Simulation summary

Crystal & Symmetry & Case & Theory & Remark & Result \\
\hline
Ag$_3$CuI$_4$ & P-43m & neutral interstitial H ($\mathrm{H_{i}}$), 32-atom cell, from the pure elements & MACE-MPA-0+D3(BJ) (machine-learned potential) & - & defect formation enthalpy ΔH$_f$ 0.8 eV \\
Al3In3S7 & Pm & - & DFT (PBEsol) & - & calculated density 3.971 g/cm³; mean NN distance 2.421 Å; a-axis lattice constant 8.981 Å; lattice constant b 3.657 Å; cell parameter along the c axis 16.70 Å; β (conventional cell) 97.65 degrees \\
InAlN2 & P3m1 & neutral In vacancy, 36-atom cell, from the pure elements & MACE-MPA-0 (machine-learned potential) & - & defect formation enthalpy ΔH$_f$ 4.9 eV \\
ordered Al$_{0.625}$In$_{0.375}$N & Cm & - & RPBE & doubtful: it includes the strain energy of another functional's geometry & formation energy per atom -0.6 eV per atom \\
Mg2HgSeTe2 & I-4m2 & - & DFT (PBEsol) & - & a-axis lattice constant 4.494 Å; cell parameter along the c axis 18.52 Å \\
PtNiGe$_2$(100) surface & Pmn2$_1$ & 3.6 Å film & DFT-LDA & - & mean NN distance 2.433 Å; z$_{max}$ − z$_{min}$ of the slab's atomic positions 2.737 Å; minimum atomic pair distance r$_{min}$ 2.433 Å \\
ordered Al$_{0.75}$In$_{0.25}$P & P-43m & - & r2SCAN meta-GGA & - & VRH shear modulus G 46.77 GPa; Hill-averaged Young's modulus 118.6 GPa; mixing energy relative to AlP and InP in the F-43m structure 11.86 meV/atom; Poisson's ratio (Voigt–Reuss–Hill average) 0.268; Vickers hardness predicted by an empirical model 7.062 GPa; polycrystalline longitudinal sound velocity 6.937 km s⁻¹ \\
TaNb$_2$C$_3$ & Immm & - & WC & doubtful: it includes the strain energy of another functional's geometry & formation energy per atom -0.7 eV per atom \\